DFT results

crystal & space group & theory & result \\
\hline
Ba2Pd6InB & R-3m & r2SCAN meta-GGA & permittivity at 633 nm (ε1) 2.2; permittivity at 633 nm (ε2) 21 \\
Sc2AgC & R-3m & r2SCAN meta-GGA & absorption of a small sphere in water (400 to 700 nm) 21 μm²/μm³; absorption of a small sphere in water (700 to 1350 nm) 8.0 μm²/μm³ \\